monoclinic BeMgNaF5 (C2/c) | HSE06 | calculated smallest direct band-gap energy Eg,dir: 9.53 eV